First-principles data

[r²SCAN] c-In2O3, complex of a carbon substitutional on oxygen and a hydrogen interstitial defect, energetically preferred configuration in each charge state (remark: not checked against measurements): lowest eigenvalue of the elastic dipole tensor in charge state -1, with the Fermi level at the VBM (positive for lattice expansion) = 7.0 eV, middle eigenvalue of the elastic dipole tensor, charge state -1, EF at the valence band maximum (positive for lattice expansion) = 8.0 eV, highest principal component of the elastic dipole tensor, P_max (charge state -1, Fermi level at the valence band maximum, positive for expansion of the host) = 9.0 eV
[HSE] 4H-SiC [P63mc], B on Si's site next to B on Si's site, in its lowest form at each charge (remark: not checked against measurements): lowest eigenvalue of the elastic dipole tensor in charge state -1, with the Fermi level at the VBM (positive for lattice expansion) = -18.7 eV, middle eigenvalue of the elastic dipole tensor, charge state -1, EF at the valence band maximum (positive for lattice expansion) = -15.9 eV, highest principal component of the elastic dipole tensor, P_max (charge state -1, Fermi level at the valence band maximum, positive for expansion of the host) = -9.9 eV
[DD-r²SCAN] InGaZnO4 [P2/m], N on O's site next to Si on Ga's site, with its cations ordered, in its lowest form at each charge (remark: the supercell may bias an open shell's anisotropy; not checked against measurements): lowest eigenvalue of the elastic dipole tensor in charge state +1, with the Fermi level at the VBM (positive for lattice expansion) = -6.1 eV, middle eigenvalue of the elastic dipole tensor, charge state +1, EF at the valence band maximum (positive for lattice expansion) = -3.3 eV, highest principal component of the elastic dipole tensor, P_max (charge state +1, Fermi level at the valence band maximum, positive for expansion of the host) = 5.0 eV
[DD-r²SCAN] cubic BN [F-43m, #216], complex of a carbon substitutional on boron and a hydrogen interstitial defect, energetically preferred configuration in each charge state (remark: not checked against measurements): lowest eigenvalue of the elastic dipole tensor in charge state -2, with the Fermi level at the VBM (positive for lattice expansion) = 7.0 eV, middle eigenvalue of the elastic dipole tensor, charge state -2, EF at the valence band maximum (positive for lattice expansion) = 27.0 eV, highest principal component of the elastic dipole tensor, P_max (charge state -2, Fermi level at the valence band maximum, positive for expansion of the host) = 48.7 eV
[HSE] GaN (gallium nitride), silver substitutional on gallium, energetically preferred configuration in each charge state (remark: not checked against measurements): minimum principal component of the elastic dipole tensor for q = 0 (positive = expansive) = 7.5 eV, intermediate eigenvalue of the elastic dipole tensor in charge state 0 (positive for lattice expansion) = 7.7 eV, largest principal value of the elastic dipole tensor in charge state 0 (positive for lattice expansion) = 12.3 eV
[HSE] wurtzite AlN [P63mc], Fe on Al's site, in its lowest form at each charge (remark: not checked against measurements): lowest eigenvalue of the elastic dipole tensor in charge state -1, with the Fermi level at the VBM (positive for lattice expansion) = 0.5 eV, middle eigenvalue of the elastic dipole tensor, charge state -1, EF at the valence band maximum (positive for lattice expansion) = 10.6 eV, highest principal component of the elastic dipole tensor, P_max (charge state -1, Fermi level at the valence band maximum, positive for expansion of the host) = 10.6 eV
[DD-r²SCAN] diamond (C), rhenium substitutional, energetically preferred configuration in each charge state: minimum principal component of the elastic dipole tensor for q = 0 (positive = expansive) = 40.4 eV, intermediate eigenvalue of the elastic dipole tensor in charge state 0 (positive for lattice expansion) = 40.4 eV, largest principal value of the elastic dipole tensor in charge state 0 (positive for lattice expansion) = 47.0 eV
[r²SCAN] monoclinic ZrO2, complex of a silicon substitutional on zirconium and a fluorine interstitial defect, energetically preferred configuration in each charge state (remark: not checked against measurements): lowest eigenvalue of the elastic dipole tensor in charge state -1, with the Fermi level at the VBM (positive for lattice expansion) = 13.3 eV, middle eigenvalue of the elastic dipole tensor, charge state -1, EF at the valence band maximum (positive for lattice expansion) = 19.9 eV, highest principal component of the elastic dipole tensor, P_max (charge state -1, Fermi level at the valence band maximum, positive for expansion of the host) = 20.2 eV
[DD-r²SCAN] Ge, complex of an arsenic substitutional and an oxygen interstitial defect, energetically preferred configuration in each charge state: lowest eigenvalue of the elastic dipole tensor in charge state +1, with the Fermi level at the VBM (positive for lattice expansion) = 3.1 eV, middle eigenvalue of the elastic dipole tensor, charge state +1, EF at the valence band maximum (positive for lattice expansion) = 3.7 eV, highest principal component of the elastic dipole tensor, P_max (charge state +1, Fermi level at the valence band maximum, positive for expansion of the host) = 14.9 eV
[r²SCAN] orthorhombic HfO2 (hafnium oxide) [Pca2_1, #29], complex of an aluminum substitutional on hafnium and a fluorine substitutional on oxygen, energetically preferred configuration in each charge state (remark: not checked against measurements): minimum principal component of the elastic dipole tensor for q = 0 (positive = expansive) = -7.3 eV, intermediate eigenvalue of the elastic dipole tensor in charge state 0 (positive for lattice expansion) = -3.7 eV, largest principal value of the elastic dipole tensor in charge state 0 (positive for lattice expansion) = 2.8 eV
[DD-r²SCAN] α-Al2O3, complex of a nitrogen substitutional on oxygen and a nitrogen substitutional on oxygen, energetically preferred configuration in each charge state (remark: the supercell may bias an open shell's anisotropy; not checked against measurements): lowest eigenvalue of the elastic dipole tensor in charge state +2, with the Fermi level at the VBM (positive for lattice expansion) = 5.3 eV, middle eigenvalue of the elastic dipole tensor, charge state +2, EF at the valence band maximum (positive for lattice expansion) = 11.2 eV, highest principal component of the elastic dipole tensor, P_max (charge state +2, Fermi level at the valence band maximum, positive for expansion of the host) = 24.5 eV
[HSE] beta-Ga2O3, nickel interstitial defect, at the lowest point of the migration energy curve (remark: a rival form or path lies close; the supercell may bias an open shell's anisotropy; not checked against measurements): lowest eigenvalue of the elastic dipole tensor in charge state +1, with the Fermi level at the VBM (positive for lattice expansion) = 7.7 eV, middle eigenvalue of the elastic dipole tensor, charge state +1, EF at the valence band maximum (positive for lattice expansion) = 12.3 eV, highest principal component of the elastic dipole tensor, P_max (charge state +1, Fermi level at the valence band maximum, positive for expansion of the host) = 15.1 eV
[r²SCAN] MgO (magnesium oxide), complex of a lithium substitutional on magnesium and a missing oxygen atom, energetically preferred configuration in each charge state (remark: not checked against measurements): lowest eigenvalue of the elastic dipole tensor in charge state +1, with the Fermi level at the VBM (positive for lattice expansion) = 1.4 eV, middle eigenvalue of the elastic dipole tensor, charge state +1, EF at the valence band maximum (positive for lattice expansion) = 3.7 eV, highest principal component of the elastic dipole tensor, P_max (charge state +1, Fermi level at the valence band maximum, positive for expansion of the host) = 3.7 eV
[DD-r²SCAN] beta-Si3N4 [P6_3/m, #176], oxygen interstitial defect, energetically preferred configuration in each charge state (remark: not checked against measurements): minimum principal component of the elastic dipole tensor for q = 0 (positive = expansive) = -1.6 eV, intermediate eigenvalue of the elastic dipole tensor in charge state 0 (positive for lattice expansion) = 5.9 eV, largest principal value of the elastic dipole tensor in charge state 0 (positive for lattice expansion) = 8.2 eV
[HSE] alpha-quartz SiO2 [P3221], C on O's site, in its lowest form at each charge (remark: not checked against measurements): lowest eigenvalue of the elastic dipole tensor in charge state -2, with the Fermi level at the VBM (positive for lattice expansion) = -4.1 eV, middle eigenvalue of the elastic dipole tensor, charge state -2, EF at the valence band maximum (positive for lattice expansion) = 0.9 eV, highest principal component of the elastic dipole tensor, P_max (charge state -2, Fermi level at the valence band maximum, positive for expansion of the host) = 4.6 eV
[r²SCAN] monoclinic HfZrO4 (hafnium zirconium oxide) [Pc, #7], silicon substitutional on hafnium, ordered alloy, ground-state structure in each charge state (remark: the supercell may bias an open shell's anisotropy; not checked against measurements): lowest eigenvalue of the elastic dipole tensor in charge state -1, with the Fermi level at the VBM (positive for lattice expansion) = 2.5 eV, middle eigenvalue of the elastic dipole tensor, charge state -1, EF at the valence band maximum (positive for lattice expansion) = 4.2 eV, highest principal component of the elastic dipole tensor, P_max (charge state -1, Fermi level at the valence band maximum, positive for expansion of the host) = 6.6 eV
[r²SCAN] CuAu-I ordered InGaAs2 [P-4m2, #115], hydrogen interstitial defect, ordered alloy, ground-state structure in each charge state (remark: not checked against measurements): lowest eigenvalue of the elastic dipole tensor in charge state +1, with the Fermi level at the VBM (positive for lattice expansion) = 3.2 eV, middle eigenvalue of the elastic dipole tensor, charge state +1, EF at the valence band maximum (positive for lattice expansion) = 5.1 eV, highest principal component of the elastic dipole tensor, P_max (charge state +1, Fermi level at the valence band maximum, positive for expansion of the host) = 9.3 eV
[RPBE] epsilon-CoSi, beryllium substitutional on cobalt (remark: not checked against measurements): P_min, lowest principal value of the elastic dipole tensor Pij (P > 0 for expansion) = 0.2 eV, middle principal value of the elastic dipole tensor Pij (positive = expands the crystal) = 0.2 eV, maximum eigenvalue of the elastic dipole tensor Pij (positive = expansive) = 2.0 eV
[r²SCAN] zinc-blende SiGe [F-43m], Cd on Si's site, an ordered alloy, in its lowest form at each charge (remark: the spin is unsure; not checked against measurements): minimum principal component of the elastic dipole tensor for q = 0 (positive = expansive) = 3.5 eV, intermediate eigenvalue of the elastic dipole tensor in charge state 0 (positive for lattice expansion) = 3.5 eV, largest principal value of the elastic dipole tensor in charge state 0 (positive for lattice expansion) = 11.0 eV
[r²SCAN] Si, beryllium interstitial defect, energetically preferred configuration in each charge state: lowest eigenvalue of the elastic dipole tensor in charge state +1, with the Fermi level at the VBM (positive for lattice expansion) = 0.0 eV, middle eigenvalue of the elastic dipole tensor, charge state +1, EF at the valence band maximum (positive for lattice expansion) = 0.0 eV, highest principal component of the elastic dipole tensor, P_max (charge state +1, Fermi level at the valence band maximum, positive for expansion of the host) = 8.7 eV
[HSE] c-BAs, complex of a missing boron atom and a hydrogen interstitial defect, energetically preferred configuration in each charge state (remark: not checked against measurements): lowest eigenvalue of the elastic dipole tensor in charge state -1, with the Fermi level at the VBM (positive for lattice expansion) = -3.9 eV, middle eigenvalue of the elastic dipole tensor, charge state -1, EF at the valence band maximum (positive for lattice expansion) = 2.7 eV, highest principal component of the elastic dipole tensor, P_max (charge state -1, Fermi level at the valence band maximum, positive for expansion of the host) = 5.8 eV
[r²SCAN] cubic Y2O3 [Ia-3, #206], tin substitutional on yttrium, energetically preferred configuration in each charge state (remark: not checked against measurements): lowest eigenvalue of the elastic dipole tensor in charge state -1, with the Fermi level at the VBM (positive for lattice expansion) = 6.4 eV, middle eigenvalue of the elastic dipole tensor, charge state -1, EF at the valence band maximum (positive for lattice expansion) = 6.4 eV, highest principal component of the elastic dipole tensor, P_max (charge state -1, Fermi level at the valence band maximum, positive for expansion of the host) = 7.3 eV